Computed values

Formula; Space group; System; Method; Remark; Result
(Y,Nb)-codoped HfO₂ in the non-polar Pbcn phase, with Y on 6.25% and Nb on 6.25% of cation sites; -; in-plane lattice fixed to the polar phase's (001) plane at 0% biaxial strain, most stable orientation of this phase, one Hf₂₈Y₂Nb₂O₆₄ special quasirandom structure; HSE06 on r²SCAN+rVV10 geometries; not checked against measurements; film energy relative to the polar orthorhombic phase (Pca2_1) film 5.3 meV per formula unit
amorphous InGaZnO_x (In/Ga/Zn molar ratio 3/2/1); -; "O atom (bonded to 2 In and 1 Ga; to 2 In and 2 Ga without the defect; 3.14 Å from the defect) at an O vacancy (charge +2; the missing O was bonded to 1 In, 2 Ga and 1 Zn; nearest metals Zn at 2.4 Å, Ga at 2.5 Å, In at 2.8 Å, Ga at 2.9 Å and Ga at 3.5 Å)"; r²SCAN; "not checked against measurements; a learned potential made the glass; without the cell's charged background, about 0.2 eV higher per unit of positive charge; with the core hole its sign may differ"; "O 1s binding energy shift without final-state effects, relative to the O average in the defect-free film -0.01 eV; defect-induced initial-state shift in the O 1s binding energy of the same atom 0.19 eV"
Ta₂N; P-3m1; self-supporting film (orientation (0001), thickness 2.45 nm), slab of 15 atomic planes cleaved to leave Ta 1.26 Å above the underlying N plane on each face, conduction along [1-100] at 300 K; RPBE on rescaled r²SCAN geometries; not checked against measurements; "ballistic-limit G/W 16.6 G₀/nm; ballistic electrical conductance divided by cross-section area 0.522 ×10¹⁵ S/m²; bulk-normalized ballistic conductance per area 0.765; conductivity relative to bulk at the same constant relaxation time 0.636"
Mo; Im-3m; ordered alloy formed by replacing 1 out of every 16 Mo atoms with Al, Mo₁₅Al (Pm-3m), neutral cell, [100] uniaxial tension with lateral and shear stresses relaxed; r²SCAN; -; "strain energy at 1% tensile strain 1.7 meV/atom; strain energy at 2.5% tensile strain 10.4 meV/atom; strain energy at 5% tensile strain 39.1 meV/atom; strain energy at 7.5% tensile strain 82.2 meV/atom; strain energy at 10% tensile strain 136.1 meV/atom; strain energy at 12.5% tensile strain 196.2 meV/atom"